According to DFT (r2SCAN), In4AlAs5 in R3m has a lattice constant a of 4.258 angstrom, a c of 52.17 angstrom, a ρ_calc of 5.235 g/cm3 and an average nearest-neighbor distance of 2.582 angstrom.